Computed values

BaCa2O3 [P3]; r2SCAN; density ρ: 4.41 g cm⁻³; formation energy with respect to competing phases: 68 meV/atom; E_coh: 5.45 eV per atom